DFT results

According to r2SCAN+rVV10 with HSE06 band edges, a Te interstitial in tetragonal CsLiHgTe2 [I-4m2, #119] has an ε(+/2+) − Ev of 0.13 eV, an Ec − ε(+/2+) of 1.37 eV, an ε(0/+) − Ev of 0.35 eV and an Ec − ε(0/+) of 1.15 eV.